Calculated properties

bare Pt(111), Si atom (in C3H9Si; bonded to 3 C, and to Pt of the surface) of the adsorbed product of the step SiHMe3 → SiMe3* + H*, coverage 0.94 per nm²
functional: r²SCAN+rVV10
remark: the program warned about the relaxation's electronic state; the product may have lower forms
shortest bond length Si-C: 1.87 Å
longest bond length Si-C: 1.88 Å
bond length Si-Pt (to the surface): 2.35 Å
height above the adsorbate-free surface's top heavy atom: 2.5 Å